MgFeO2 [R-3m] by MACE-MPA-0 (machine-learned potential) => volume per atom 10.3 A^3/atom